In-Ga-O in the amorphous phase (In:Ga at. ratio 1:5), Ga atom (with a share of the trapped electrons; neighbours O at 1.86, 1.90 and 1.99 Å; nearest metal Ga at 2.41 Å; 3.02 Å from the defect) at interstitial H (charge -1; as a hydroxyl; nearest metals Ga at 2.6 Å, Ga at 2.7 Å, Ga at 2.8 Å, Ga at 2.9 Å and Ga at 3.0 Å); r²SCAN ΔSCF (remark: not checked against measurements; a learned potential made the glass; metals trap two of the electrons, and in HSE06 such forms are almost never as stable as charge +1; includes a lasting rearrangement of the glass; without the cell's charged background, about 0.2 eV higher per unit of positive charge); core-level Ga 2p binding-energy shift (relative to its element's mean in the defect-free film) -0.56 eV
Ga-Zn-O in the amorphous phase (Ga:Zn at. ratio 5:1), Ga atom (with a share of the trapped electrons; neighbours O at 1.91, 1.91 and 2.05 Å; nearest metal Ga at 2.47 Å; 2.55 Å from the defect) at interstitial H (charge -1; as a hydroxyl; nearest metals Ga at 2.3 Å, Zn at 2.4 Å, Ga at 2.6 Å, Ga at 3.1 Å and Zn at 3.2 Å); r²SCAN ΔSCF (remark: not checked against measurements; a learned potential made the glass; metals trap two of the electrons; without the cell's charged background, about 0.2 eV higher per unit of positive charge); core-level Ga 2p binding-energy shift (relative to its element's mean in the defect-free film) -0.46 eV
Ga-Zn-O in the amorphous phase (Ga:Zn at. ratio 2:1), Ga atom (with a share of the trapped electrons; neighbours O at 1.88, 1.92 and 2.06 Å; nearest metal Zn at 2.41 Å; 2.23 Å from the defect) at an O vacancy (charge 0; the missing O was bonded to 2 Ga and 2 Zn; nearest metals Zn at 2.1 Å, Ga at 2.2 Å, Ga at 2.2 Å, Zn at 2.3 Å and Ga at 3.5 Å); r²SCAN ΔSCF (remark: not checked against measurements; a learned potential made the glass); core-level Ga 2p binding-energy shift (relative to its element's mean in the defect-free film) -0.79 eV
epitaxial Al₀.₂₅Ga₀.₇₅N on GaN(0001) with no misfit strain relaxation, Ga atom (bonded to 3 N at 1.93 Å; 2.0 Å from the defect's centre; 6.2 Å into the GaN from the interface at the Ga face (0001) of GaN) at an N vacancy (charge +1; 6.2 Å into the GaN from the interface at the N face (000-1) of GaN) in a stack; r²SCAN ΔSCF on HSE06 geometries (remark: atoms' shifts narrowly missed their lab check; one small model of the interface; the alloy is an ordered stand-in); core-level Ga 2p binding-energy shift (relative to the mean line inside the GaN without the defect) 0.54 eV